Computed values

gaseous TiF2(NMe2)⁺, singlet, cation of: (dimethylamido)difluorotitanium / ωB97X-D3(BJ) / r(Ti-F) (center to ligand): 1.733 Å / R_Ti–N: 1.786 Å / θ_F-Ti-F: 129 deg / angle subtended at Ti by F and N: 116 deg
N2H4 on the (0001) surface of ruthenium precovered with 9.8 NH species per nm², lateral cell area: 1.02 nm² / r2SCAN+rVV10//rev-vdW-DF2 (remark: the same calculation in rev-vdW-DF2 missed its lab check on clean surfaces; the layer rearranges into a higher form than its reference, and a lower one may exist) / adsorption energy (negative values indicate binding): -0.98 eV / adsorption energy difference from the bare surface (positive if weaker): 0.93 eV
the first transition state in the aqueous cleavage of the Si-O bond of Si(OH)3-OCH3 (a cluster model of deposited SiO2) by HF, 3 further explicit waters, etchant at 1 mol/L, associative path; at this point: Si-F forms / ωB97M-V/SMD//B3LYP-D4 / Wiberg bond index of the Si–O bond to the leaving group: 0.66 / intrinsic atomic orbital (IAO) charge on the Si center: 1.91 e / IAO atomic charge on the departing O atom: -0.79 e / WBI(Si–F, forming): 0.21
gas-phase reaction e + ScCl2(NCO) → ScCl(NCO) + Cl⁺ + 2e / PBE0-D3(BJ)//ωB97X-D3(BJ) (remark: not checked against measurements) / 0 K thermochemical threshold energy: 18.20 eV
decomposition of SiHOH* to OH* + SiH* on the Si-terminated (10-11) facet of hexagonal-phase MoSi2 / optB88-vdW//rev-vdW-DF2 (remark: not checked against measurements) / reaction energy E_rxn, non-interacting separate adsorbates: -0.25 eV
amorphous TiO2 with 4.1×10¹⁴ OH/cm², reaction O-H* + MoO2Br2 → O-MoOBr2(OH)*, slab cell with a surface area of 1.46 nm² / r2SCAN+rVV10 (remark: not checked against measurements; one patch of a glass that a learned potential made) / E(adsorbed products) − E(separated reactants): -1.22 eV
a-InGaZnO4 (low density, 5.53 g/cc), Zn atom (bonded to 4 O; 3.62 Å from the defect) at an O vacancy (charge 0; the missing O was bonded to 2 In and 1 Ga; nearest metals Ga at 1.2 Å, In at 1.8 Å, In at 2.6 Å, Ga at 3.3 Å and Zn at 3.6 Å) / r2SCAN meta-GGA (remark: not checked against measurements; a learned potential made the glass; with the core hole its sign may differ) / initial-state Zn 1s core-level binding energy shift relative to the Zn average in the defect-free film: -0.58 eV / initial-state Zn 1s core-level binding energy shift relative to the same atom in the defect-free structure: -0.16 eV
polar orthorhombic (Pca21) HfO2 with La on 6.25% of the cation sites and F on 3.12% of the anion sites, stress-free, one quasi-random Hf30La2O62F2 cell, uniform polarization reversal with the polar and spacer layers swapping roles / r2SCAN+rVV10 / mean anion travel with respect to the cation sublattice: 0.549 Å / effective anion charge averaged over the switching path: -1.90 e
Si(110), with one H on each top Si atom, reaction Si-H* + MoO2Cl2 → Si-Cl* + MoHO2Cl, 1.25 nm² cell, gas at 10 Pa / transition-state theory on r2SCAN+rVV10 (remark: this method missed its lab check on sticking probabilities; with estimated vibrations) / log10 of the net rate per site in s⁻¹ at 150 °C, ignoring competing reactions: -13.1 / log10 of the net rate per site in s⁻¹ at 250 °C, ignoring competing reactions: -10.7 / log10 of the net rate per site in s⁻¹ at 350 °C, ignoring competing reactions: -9.1 / log10 of the net rate per site in s⁻¹ at 450 °C, ignoring competing reactions: -7.8
reaction Mo(N(CH3)2)4(g) + 4 (CH3)2NNH2(g) → Mo(s) + 4 CH3NCH2(g) + 8 HCN(g) + 14 H2(g) / ωB97M-V with measured sublimation enthalpies (remark: this method missed its lab check) / enthalpy of reaction at 298 K: 10.73 eV
Hf site occupied by La in a stack of amorphous HfO2 between two TiN(001) contacts with an extra 5.2 O per nm², in a-HfO2, 5.8 Å from the outermost atomic plane of the electrode at interface 1, coordinated by 7 O, 8.6×10¹³ cm⁻² / r2SCAN meta-GGA (remark: one site in one model; includes a wider rearrangement of the stack; not checked against measurements) / ΔEf at the electrode Fermi energy (reference states: dhcp-La, hcp-Hf): 1.73 eV
surface reaction CHCHC_ads → CCHC_ads + H_ads on Rh(111) with 4.0 × 10¹⁴ cm⁻² of preadsorbed C, lateral cell area: 1.01 nm² / harmonic transition-state theory on r2SCAN+rVV10//rev-vdW-DF2 (remark: the same calculation in rev-vdW-DF2 missed its lab check on clean surfaces' barriers; the layer rearranges into a higher form than its reference, and a lower one may exist; the slab's lower magnetic state isn't used) / log₁₀ of the forward rate constant kf (s⁻¹) at 200 °C: 6.0 / log₁₀ of the forward rate constant kf (s⁻¹) at 300 °C: 7.2 / log₁₀ of the forward rate constant kf (s⁻¹) at 400 °C: 8.1 / log10(k_rev/s⁻¹) at 300 °C, per site at unit coverages: 8.7
gas-phase dissociative electron attachment e⁻ + ScH(NHMe)2 → ScH(NHMe)⁻ + NHMe / B2GP-PLYP-D3(BJ)//ωB97X-D3(BJ) (remark: not checked against measurements) / 0 K thermochemical threshold energy: 3.50 eV
AlN (wurtzite), Zn content 16.7% and Zr content 16.7% of cation sites, (0001) thin film under +1% biaxial strain, one quasirandom Al32Zn8Zr8N48 supercell / r2SCAN+rVV10 (remark: this method missed its lab check) / ε∞,⊥: 5.25 / extraordinary component of the high-frequency dielectric tensor, E ∥ c: 5.44
gas-phase reaction Al(CH3CH(CH3)O)(CH3)2 → Al(CH3)3 + CH3CHO / CCSD(T)//PBE0-D3(BJ) (remark: not checked against measurements) / reaction enthalpy ΔrH at T = 298 K: 182.4 kJ/mol
a-Si3N4 surface model with NH2 and NH terminations (areal densities of 4.3 and 4.3 nm⁻², respectively), band of the Si-N stretch of NH bonded to two Si (mixed with the rock of NH2 bonded to Si; bend of NH bonded to two Si; one mode per cell), A_cell = 1.2 nm² / rev-vdW-DF2 (remark: not checked against measurements; one small patch, and a learned potential made the glass; less sure, as it couples to atoms that were held) / infrared intensity per cell for polarization perpendicular to the surface: 0.1 km/mol
monoclinic HfO2(001) between Ti3AlC(001) electrodes, Hf atom (bonded to 5 O at 2.02 to 2.33 Å and 1 Al at 2.99 Å; 2.6 Å into the monoclinic HfO2(001) from the electrode's outer plane) in a stack / r2SCAN ΔSCF (remark: atoms' shifts narrowly missed their lab check; one small model of the interface; the stack's own moments are left out; a final state screened by an electron from the metal, up to 1 eV under the poorly screened one; the oxide's binding energies are probably too high) / Hf 4f XPS binding energy difference (solid vs. Fermi level minus gas-phase HfF4 vs. vacuum level): -8.81 eV
amorphous HfO2 with 6.7 OH per nm², reaction [C2H3O2]* + HfCl4 → Cl* + [C2H3O2]HfCl3* at a full inhibitor layer of acetic acid (bound by AcOH + OH* → C2H3O2* + H2O; 6.7 per nm²), less one molecule per cell,, 1.19 nm² cell, gas at 10 Pa / transition-state theory on HSE06-D3(BJ)//r2SCAN+rVV10 (remark: not checked against measurements; an unconfirmed saddle; in the adsorbed product the ligand only bridges to the surface; one patch of a glass that a learned potential made; the product can fall back, so it assumes a further step that takes 1 s; with estimated vibrations) / log10 of the net rate per site in s⁻¹ at 150 °C, ignoring competing reactions: -5.5 / log10 of the net rate per site in s⁻¹ at 250 °C, ignoring competing reactions: -3.1 / log10 of the net rate per site in s⁻¹ at 350 °C, ignoring competing reactions: -2.6
gas-phase dissociative ionization e⁻ + ZnEt(NEtMe) → Zn(NEtMe) + C2H5⁺ + 2 e⁻ / r2SCAN-D4//ωB97X-D3(BJ) (remark: not checked against measurements) / 0 K thermochemical threshold energy: 11.05 eV
α-cristobalite SiO2(101) surface with 4.9 single silanol groups per nm², C atom (in C2H8GaHfO3; bonded to 3 H and Ga; one of 2 alike) of the adsorbed product of the step Hf-O-H* + GaMe3 → Hf-O-GaMe2* + CH4 (earlier: HfCl4 binds at O-H and loses Cl as HCl, then H2O replaces the grafted group's Cl with OH, releasing HCl (three times)), surface coverage 0.61 nm⁻² / r2SCAN+rVV10 (remark: the product may have lower forms) / bond length d(C-H): 1.09 Å / bond length d(C-Ga): 1.95 Å / height above the topmost non-hydrogen atom of the adsorbate-free surface: 2.1 Å
regular Al-O bond near the interface of Al2O3 on As-terminated In0.5Ga0.5As(001), 1.0 Å into the amorphous Al2O3 from interface 1, the upper As-terminated (001) face of In0.5Ga0.5As against Al2O3, total charge 0, reaction: Al-O + H2 → Al-H + H-O / RPBE (remark: one path at one site in one model; the bonds that change differ from those named; not checked against measurements) / forward reaction barrier: 2.21 eV / ETS − EFS: 0.33 eV / reaction energy: 1.88 eV
reaction intermediate for Si–N bond cleavage by HF2⁻ in the SiCN cluster model Si(OH)3-NHCH3 in aqueous solution, 3 further explicit waters, etchant at 1 mol/L, associative path; at this point: adduct / B3LYP-D4/C-PCM / Si-N bond distance (bond to the leaving group): 1.981 Å / d(Si–F) of the new bond: 1.714 Å / angle between the newly formed bond and the leaving-group bond: 178 deg
H2O adsorbed on bare W(110), coverage 0.88 per nm², intact / r2SCAN+rVV10 / net QTAIM charge of the adsorbate: 0.01 e / ΔWF on adsorption: -0.57 eV
MoO2Cl2 on clean MgO(100), undissociated, 0.71 molecules/nm² / RPBE-D3//r2SCAN+rVV10 (remark: not checked against measurements; a bond of the surface opens) / E_ads (negative for stable adsorption): -1.65 eV